| Formula | Method | Work per unit area to separate the interface into two free surfaces [J/m^2] | Shortest nearest-neighbour distance across the interface [angstrom] | Potential step due to the interface dipole [eV] |
|---|---|---|---|---|
| Si(110) [Fd$\bar{3}$m] with a CuGaS$_2$(101) [I$\bar{4}$2d] overlayer, fit 2 | r²SCAN+rVV10 | 1.49 | 2.24 | -0.210 |